DFT (r2SCAN) run on V₂TaNbO₈ (vanadium tantalum niobium oxide) [Immm], (010) surface plane, 9.8 Å thick layer finished: net magnetic moment = 0.33 μB/atom
hybrid DFT (HSE06) run on Cu₃NiTe₂Se₂ [Cmm2] finished: calculated band gap = 0.00 eV